Calculations on Sc4IrAu in P4/mmm (on the lattice of Ti4IrAu) with WC yield a DOS within ~0.2 eV of E_F of 0.595 states/eV per atom, a spin polarization around the Fermi energy of -7.61 % and a maximum local spin moment of 0.451 μ_B.